DFT results

formula & symmetry & case & method & remark & result \\
\hline
HF on an AlN(101̄0) slab terminated by one NH₂ per top Al atom and one H per top N atom & - & coverage 1.08 per nm², reacted: split into F (unbound) and H (on N), 1 F-H bond opened & r2SCAN+rVV10 & - & change in nonlocal dispersion energy on adsorption -0.09 eV \\
SiO₂ glass of ordinary density modelled by the bond-switching method & - & one triplet O2 molecule, in the ring of 7 Si and 7 O atoms forming one cell's bottleneck, centred 2.44 Å from the nearest atom of the undisturbed network, closest approach 2.51 Å (O to O) & r2SCAN+rVV10 & this method missed its lab check on average over such films; the glass is a bond-switching model; the search can miss sites where the gas takes an electron or reacts & gas permeation barrier, taken as the maximum insertion energy along the easiest path through the glass with respect to the free gas 0.23 eV; diffusion activation energy E_D (maximum along the most favourable pathway through the glass, measured from the most stable site) 0.55 eV; change in the permeation barrier due to zero-point motion 0.05 eV \\
amorphous In-Ga-O with In:Ga = 3:1 & - & O atom (bonded to 3 In and 1 Ga at 1.88 to 2.31 Å), pristine, quenched model 4 & r2SCAN with semicore states & such values missed their lab check; a learned potential made the glass & NQCC C_Q for ¹⁷O 2.60 MHz \\
β-Ga₂O₃ & C2/m & C substitutional on O, oxygen site having 3 gallium neighbours, mean distance 1.91 Å, excess of spin-up over spin-down worth 0 μB at charge +2 and 1 μB at charge +1, charge +1 relaxed to a metastable form & HISS & one charge is never the lowest (negative U) & mass-weighted atomic displacement between the relaxed +2 and +1 charge states 2.87 amu^½ Å; largest single-atom relaxation between charge states +2 and +1 0.18 angstrom \\
Nb & Im-3m & free-standing 2.35 nm thick (110) film, 10 atomic layers & PBEsol + non-self-consistent spin-orbit coupling on rescaled r2SCAN geometries & - & electronic density of states at the Fermi energy, N(E_F) 1.41 states/(eV atom) \\
GaAs(110), with one OH on each top Ga and one H on each top As & - & C atom (in C6H18HfN3; bonded to 3 H and N; one of 6 alike) of the adsorbed product of the step O-H* + Hf(NMe2)4 → O-Hf(NMe2)3* + HNMe2, coverage 0.74 per nm² & r2SCAN ΔSCF on r2SCAN+rVV10 geometries & its lab check passed, but had no case like this; the surface is metastable, as it has a lower form; the product may have lower forms & carbon 1s ionisation energy referred to the adsorbate-free surface's vacuum level after calibration against a single measured line 290.11 eV \\
gaseous SiCl2(OSiH3)⁺ & - & singlet, cation of: dichloro(siloxo)silicon & ωB97X-D3(BJ) & - & ZPE 0.946 eV; highest normal-mode frequency (harmonic) 2341 cm⁻¹ \\
Ge (Fd-3m) with Bi on 0.781% of the Ge sites (3.4×10²⁰ cm⁻³) & - & periodic array of neutral dopants, at the undoped r2SCAN lattice, no spin-orbit coupling, conduction band edge taken at L & HSE06 on r2SCAN geometries & not checked against measurements & penetration of the Fermi level into the rigid conduction band of the undoped host filled with as many electrons 0.293 eV; density of states at E_F with the host bands unperturbed and E_F shifted to give the same electron concentration 2e+21 per eV per cm³ \\
amorphous TiO2 with 4.1 OH per nm² & - & dicarbonyl(methylcyclopentadienyl)(nitrosyl)molybdenum adsorbed, 1.46 nm² cell, gas at 10 Pa & transition-state theory on optB88-vdW//r2SCAN+rVV10 & not checked against measurements; one patch of a glass that a learned potential made & log₁₀ of the equilibrium fractional surface coverage of the undissociated molecule at 250 °C, reactions excluded -4.3 \\
Ru(0001), with a quarter layer of O in hcp hollows (2×2) & - & etch step HF(g) → F (on 1 Ru) + H (on 1 O) (HF splitting its H-F bond, starting over Ru and O), 1.01 nm² cell & r2SCAN+rVV10 & not checked against measurements & reaction barrier with respect to the adsorbed reactant 0.22 eV; transition state energy with respect to the separated reactants -0.33 eV; reverse activation barrier, E_a,rev 0.12 eV \\
C & Fd3̄m & intrinsic stacking fault (ISF) on (111), normal strain of +3% across the plane (positive = tensile), σ_⊥ held at the resulting value and its work included & HSE06 on r2SCAN geometries & not checked against measurements & fault energy per unit area 140 mJ/m² \\
TiAl3 & I4/mmm & cleavage on the (110) plane, D022 structure, cut between atomic planes 1.35 Å apart, with Al outermost on one side and Ti and Al on the other & RPBE on rescaled r2SCAN geometries & not checked against measurements; may be of another magnetic state; may depend on the slab's thickness & relaxed cleavage energy (sum over both faces, 1×1 cell) 2.94 J/m² \\
MgO & - & N substitutional on O, defect conc. 1E20/cm3, q = +1, 2 unpaired e⁻, excl. free-carrier scattering & r2SCAN + T-matrix and Boltzmann transport & this method missed its lab check on dopants that give free carriers; the defect's scattering is probably a little low; leaves out scattering by the defect's spin or reorientation & loss of lattice thermal conductivity (LTC) at 300 K 24 %; additional thermal resistivity at 300 K 6.0 m K/kW \\
a-HfO₂/a-InGaZn₄O₇ interface with a nearby oxygen vacancy & - & site with 1 Ga, 1 In and 2 Zn neighbors in amorphous InGaZn₄O₇, 1.8 Å away from interface 1 & HISS & one site in one model; shallow levels aren't counted; a lower structure may be missing & only stable charge state within the gap of amorphous InGaZn₄O₇ 2 e \\
Ge & - & Ta at an interstitial site, each chemical potential set to the energy per atom of the pure element & HSE & an unsure finite-size correction; a lower state may be missing; a hybrid suits this metal reservoir poorly; not checked against measurements & E_form (E_F at midgap) 4.21 eV; ground-state defect charge for E_F − E_V = E_g/2 1 e; formation energy at the VBM for charge state +2 3.63 eV; formation energy at the VBM for charge state +1 3.83 eV; formation energy at the VBM for charge state 0 4.40 eV \\
gas-phase dissociative electron attachment e⁻ + Zr(NEtMe) → Zr + NEtMe⁻ & - & - & PBE0-D3(BJ)//ωB97X-D3(BJ) & not checked against measurements; a ground state's spin is unsure; an atom's spin-orbit lowering may be too small & thermochemical onset at 0 K 2.98 eV \\
gaseous Co(CO)(NO)(N2) & - & name: carbonyl(dinitrogen)(nitrosyl)cobalt & B2GP-PLYP-D3(BJ)//ωB97X-D3(BJ) & not checked against measurements; the double hybrid and the other functionals disagree & adiabatic electron affinity EA_ad 0.57 eV \\
polar orthorhombic (Pca21) ZrO2 with Sc on 12.5% of the cation sites and Nb on 12.5% of the cation sites & - & stress-free, one quasi-random Zr24Sc4Nb4O64 cell & DFT-LDA & not checked against measurements & average high-frequency dielectric constant ε_∞ 5.69 \\
the reaction CH2C(O)CHC(CH2)O* → CH2C(O)CHC(CH)O* + H* on Rh(111) precovered with 6.0 O per nm² & - & 1.01 nm² cell & rev-vdW-DF2 & this method missed its lab check on clean surfaces' barriers & E_a from the adsorbed reactant 1.30 eV; activation energy of the reverse reaction from the separately adsorbed products 0.31 eV; difference in gas-referenced transition-state energy between the covered and clean surfaces (covered − clean) 0.98 eV \\
F⁻-induced Si–H bond scission in the SiGe model cluster Si(GeH₃)(SiH₃)(OH)–H in water & - & 3 additional explicit water molecules, 1 M etchant, associative mechanism & LC-ωPBE-D3(BJ)/SMD//B3LYP-D4 & this method missed its lab check & Gibbs energy change ΔG for forming the prereaction complex from the separated reactants at 25 °C 25.0 kJ mol⁻¹; ΔG_TS1 relative to the sum of the isolated reactants (Si–F bond making, T = 25 °C) 52.2 kJ mol⁻¹; relative free energy ΔG of the adduct IM1 at 25 °C (separated reactants taken as zero) 37.0 kJ mol⁻¹; G_rel of intermediate 2 after bond scission and attachment of a new group to the center (25 °C, reference: separated reactants) 95.0 kJ mol⁻¹; Gibbs free energy change at 25 °C from the separated reactants to the third transition state (2 H transfers) 92.2 kJ mol⁻¹; ΔG(separated reactants → product complex) at 25 °C -30.3 kJ mol⁻¹ \\
Al & Fm3̄m & Zn_Al at the unstable stacking fault along the 1/6[112̄] slip path on (111) & RPBE on r2SCAN geometries & not checked against measurements & segregation energy at the site closest to the fault plane (negative = bound) -0.009 eV \\
isolated system of one neutral tellurium atom and one neutral hafnium atom & - & state: lowest found, energy reference: free atoms & scalar-relativistic Hartree-Fock & not checked against measurements; lacks spin-orbit coupling, which matters here & pair interaction energy at an interatomic distance of 1.8 Å 11.80 eV; pair interaction energy at an interatomic distance of 2 Å 3.448 eV; pair interaction energy at an interatomic distance of 2.2 Å -0.398 eV; pair interaction energy at an interatomic distance of 2.4 Å -1.847 eV \\
gas-phase negative ion formation via e⁻ + BFBr₂ → BFBr⁻ + Br & - & - & CCSD(T)//ωB97X-D3(BJ) & not checked against measurements & thermochemical onset at 0 K 2.55 eV \\
(100) surface of β-ZrF₄ & - & reaction Zr* + 4 F* + 3 SiI4(g) → Zr vacancy + ZrFI3(g) + 3 SiFI3(g) at a top Zr atom (originally bonded to 6 F), cell area 1.54 nm² & ωB97M-V//r2SCAN+rVV10 & r2SCAN+rVV10 missed its lab check on which materials etch & ΔE_rxn per atom removed (overall reaction) 2.82 eV \\